Calculated properties

Ca4SeSF4 (Cmmm) / PBEsol / polycrystalline P-wave velocity 5.379 km/s / S-wave velocity of the polycrystalline material 2.704 km/s / elastic Debye temperature θD 353.7 K
BeCu2Br3Cl (Cm) / PBEsol / polycrystalline P-wave velocity 3.312 km/s / S-wave velocity of the polycrystalline material 1.751 km/s / elastic Debye temperature θD 207.8 K
In2GaP3 (indium gallium phosphide) (Cmc21) / PBEsol / polycrystalline P-wave velocity 5.103 km/s / S-wave velocity of the polycrystalline material 2.816 km/s / elastic Debye temperature θD 326.1 K
ordered Ba0.5Sr0.5MgSi0.5Ge0.5 (Imm2) / PBEsol / polycrystalline P-wave velocity 4.455 km/s / S-wave velocity of the polycrystalline material 2.680 km/s / elastic Debye temperature θD 295.8 K
ordered Y3Zn1.5Hg0.5In (I4mm) / PBEsol / polycrystalline P-wave velocity 4.074 km/s / S-wave velocity of the polycrystalline material 2.236 km/s / elastic Debye temperature θD 258.9 K
Ta3Nb3MoW2Mn3 (Imm2) / PBEsol / polycrystalline P-wave velocity 5.372 km/s / S-wave velocity of the polycrystalline material 2.781 km/s / elastic Debye temperature θD 373.8 K
Co2Al3Si (Pn-3m) / r2SCAN / polycrystalline P-wave velocity 6.976 km/s / S-wave velocity of the polycrystalline material 3.553 km/s / elastic Debye temperature θD 490.9 K
BaMnO2 (Cmcm) / PBEsol / polycrystalline P-wave velocity 4.882 km/s / S-wave velocity of the polycrystalline material 2.655 km/s / elastic Debye temperature θD 347.5 K
NbZn (P21/m) / PBEsol / polycrystalline P-wave velocity 5.202 km/s / S-wave velocity of the polycrystalline material 2.564 km/s / elastic Debye temperature θD 343.1 K
AlGaSe3 (aluminum gallium selenide) (Cc) / HISS / polycrystalline P-wave velocity 3.664 km/s / S-wave velocity of the polycrystalline material 2.146 km/s / elastic Debye temperature θD 233.8 K
NiSnGe (F-43m) / PET-OMat-S (machine-learned potential) / polycrystalline P-wave velocity 3.850 km/s / S-wave velocity of the polycrystalline material 1.435 km/s / elastic Debye temperature θD 184.2 K
CaMgS2 (calcium magnesium sulfide) (P4/mmm) / PBEsol / polycrystalline P-wave velocity 6.971 km/s / S-wave velocity of the polycrystalline material 4.147 km/s / elastic Debye temperature θD 502.7 K
InGaSb2O8 (P-1) / HSE06 / polycrystalline P-wave velocity 7.045 km/s / S-wave velocity of the polycrystalline material 3.874 km/s / elastic Debye temperature θD 569.9 K
Hf-Cu-Ag compound Hf3Cu2Ag (Cmm2) / PBEsol / polycrystalline P-wave velocity 4.176 km/s / S-wave velocity of the polycrystalline material 2.192 km/s / elastic Debye temperature θD 282.8 K
pyrite-type magnesium dioxide / PET-OMAD-S (machine-learned potential) / polycrystalline P-wave velocity 8.600 km/s / S-wave velocity of the polycrystalline material 5.057 km/s / elastic Debye temperature θD 789.0 K
Ba-Cu-In compound BaCuIn3 (Pm-3m) / SevenNet-0 (machine-learned potential) / polycrystalline P-wave velocity 2.889 km/s / S-wave velocity of the polycrystalline material 1.258 km/s / elastic Debye temperature θD 138.3 K
WRuN (tungsten ruthenium nitride) (C2/m) / PBEsol / polycrystalline P-wave velocity 6.145 km/s / S-wave velocity of the polycrystalline material 3.125 km/s / elastic Debye temperature θD 464.1 K
Ti-Co-Au compound TiCo4Au (F-43m) / MACE-MPA-0 (machine-learned potential) / polycrystalline P-wave velocity 5.393 km/s / S-wave velocity of the polycrystalline material 2.701 km/s / elastic Debye temperature θD 386.7 K
Pb2CdO2ICl (Cm) / LDA / polycrystalline P-wave velocity 2.525 km/s / S-wave velocity of the polycrystalline material 1.360 km/s / elastic Debye temperature θD 160.3 K
HfZr3C (hafnium zirconium carbide) (Pm-3m) / MACE-MPA-0 (machine-learned potential) / polycrystalline P-wave velocity 4.872 km/s / S-wave velocity of the polycrystalline material 2.567 km/s / elastic Debye temperature θD 316.8 K
MgHfAg2 (Fm-3m) / PET-OMAD-S (machine-learned potential) / polycrystalline P-wave velocity 3.928 km/s / S-wave velocity of the polycrystalline material 1.931 km/s / elastic Debye temperature θD 245.5 K
KNaIn2IBr3 (Pm) / PBEsol / polycrystalline P-wave velocity 2.578 km/s / S-wave velocity of the polycrystalline material 1.300 km/s / elastic Debye temperature θD 133.6 K
Ti-Pt-Al compound Ti2PtAl3 (Cmmm) / PBEsol / polycrystalline P-wave velocity 6.038 km/s / S-wave velocity of the polycrystalline material 3.367 km/s / elastic Debye temperature θD 451.0 K
RuIr7 (Fm-3m) / PBEsol / polycrystalline P-wave velocity 5.764 km/s / S-wave velocity of the polycrystalline material 3.400 km/s / elastic Debye temperature θD 465.9 K
Ga2PN (Cm) / PET-OMAD-S (machine-learned potential) / polycrystalline P-wave velocity 6.199 km/s / S-wave velocity of the polycrystalline material 3.472 km/s / elastic Debye temperature θD 462.9 K
ordered Sn0.2Si0.4Ge0.4 (Cm) / PET-OMAD-S (machine-learned potential) / polycrystalline P-wave velocity 4.976 km/s / S-wave velocity of the polycrystalline material 2.777 km/s / elastic Debye temperature θD 320.9 K
Y-Sc-Ir-Zn compound YScIrZn (F-43m) / MACE-MPA-0 (machine-learned potential) / polycrystalline P-wave velocity 3.948 km/s / S-wave velocity of the polycrystalline material 1.667 km/s / elastic Debye temperature θD 208.5 K
Zr3TiO (zirconium titanium oxide) (Pm-3m) / SevenNet-l3i5 (machine-learned potential) / polycrystalline P-wave velocity 5.330 km/s / S-wave velocity of the polycrystalline material 2.158 km/s / elastic Debye temperature θD 277.3 K
MgZnCdSe3 (magnesium zinc cadmium selenide) (P21) / PBEsol / polycrystalline P-wave velocity 4.040 km/s / S-wave velocity of the polycrystalline material 1.939 km/s / elastic Debye temperature θD 220.7 K
Ga3BN4 (P-43m) / PET-OMAD-S (machine-learned potential) / polycrystalline P-wave velocity 8.131 km/s / S-wave velocity of the polycrystalline material 4.633 km/s / elastic Debye temperature θD 717.0 K
Li6NO5I (F-43m) / SevenNet-l3i5 (machine-learned potential) / polycrystalline P-wave velocity 5.697 km/s / S-wave velocity of the polycrystalline material 3.291 km/s / elastic Debye temperature θD 482.9 K
ordered Hf0.5Zr2.5As4 (I-4) / PBEsol / polycrystalline P-wave velocity 5.315 km/s / S-wave velocity of the polycrystalline material 2.996 km/s / elastic Debye temperature θD 373.6 K